DFT results

Formula, Space group, System, Method, Remark, Result
SnWMoS6, Cm, "two-dimensional crystal, 1 layer", rVV10, doubtful: the gap is so narrow that the bands may be inverted, effective mass of electrons 0.55 m₀
Ta2MoMn, P4/mmm, "(110) face, 8.8 Å film", MACE-MPA-0 (machine-learned potential), -, surface energy σ 2.6 J/m2
Cu2NiSiO5, C2/m, -, PBEsol+DMFT, -, largest local d moment surviving at long times in the paramagnet 1.888 Bohr magnetons; largest instantaneous d-shell moment m_inst 1.918 Bohr magnetons
Mn2FeCo, I4/mmm, "(100) face, 6.9 Å film", GGA-PBEsol, doubtful, mean nearest-neighbor separation 2.387 Å; slab thickness between the outermost nuclei 5.334 Å; closest atom–atom distance 2.360 Å
GaAl7P7As, Cm, "Si substituting for Al (site 5 of 7), 14.3% Si", GGA-PBEsol, doubtful, calculated widest gap in the density of states around EF 0.741 eV
CoNi4Cu5, C2/m, -, MACE-MPA-0 (machine-learned potential), -, wavenumber of the lowest-lying optical phonon at the Brillouin zone centre (negative if imaginary) 105.6 cm-1
Li4SrAs2, R-3m, "S-for-As substitution, 1 in 14", B3PW91, -, calculated widest gap in the density of states around EF 1.168 eV; maximum site-projected spin moment 0.023 Bohr magnetons
Ta4Al5, I4/mmm, -, HSE06 hybrid DFT, doubtful: it includes the strain energy of another functional's geometry, E_f -0.3 eV atom⁻¹
Ni6SbTe2, I4mm, "(100) face, 5.6 Å film", HSE06 hybrid DFT, "doubtful: the cells may differ in a second way, such as a distortion that only some of them made, so their differences needn't come from the stated change", electron work function 4.7 eV
TaMoS4, P-6m2, "Cl-for-S substitution (next to 3 Mo), 1 in 16", r2SCAN+rVV10, -, electronic density of states near the Fermi level (within about 0.4 eV) 0.416 states/eV per atom
CuBiO3, -, "(001) surface slab, about 13 Å thick (on the ordered crystal's own axes), with As for the outermost Bi", HSEsol+SOC, -, calculated smallest valence-to-conduction band gap at the same k-point 1.787 eV
A15 V3Pd, -, "Si-for-vanadium substitution, 1 in 24", r2SCAN+SOC, doubtful: it includes the strain energy of another functional's geometry, substitution energy E_sub -0.9 eV